DFT results

TiMo3CN3 (P3m1) by AM05 (remark: doubtful: it includes the strain energy of another functional's geometry) -> energy of mixing from TiMo3N4 and TiMo3C4 in the P-6m2 structure 40.14 meV/atom